DFT results

With hybrid DFT (HSE06), we obtain for Cu3NiPt4 (space group P4/mmm) (uniaxial strain ∥ [100]: -1.5%) a density of electronic states g(E) within roughly 0.2 eV on either side of the Fermi level of 0.330 states/eV per atom, a degree of spin polarisation around EF of -4.99 % and a highest spin magnetic moment among all atomic sites of 1.323 μ_B. Calculations on BiBaSeS (space group R3m) with HSE12s yield a density of electronic states g(E) within roughly 0.2 eV on either side of the Fermi level of 0.407 states/eV per atom and an average electron speed at the Fermi level of 4.407 10⁵ m/s.